First-principles data

When CaAg2Ga3 in P6/mmm, hexagonal is calculated with PET-OMAD-S (machine-learned potential), the bulk modulus B0 is 68 GPa.
When K4SiGeP4 in I222, orthorhombic is calculated with DFT-PBEsol, the bulk modulus B0 is 26 GPa.
When Pd5Ga in P-62m, hexagonal is calculated with PET-MAD-S 1.6 (machine-learned potential), the bulk modulus B0 is 159 GPa.
When In2GaAlSb4 in P-4m2 is calculated with BEEF-vdW, the bulk modulus B0 is 39 GPa.